Within PBEsol on rescaled r2SCAN geometries, the substitutional-interstitial F-N pair (F on the Cu site) in Cu [Fm-3m] (108-site supercell, 3.21 Å apart, sharing no host neighbours, N beside 6 Cu) (remark: not checked against measurements) is found to have an Eb (positive if bound) of 0.266 eV.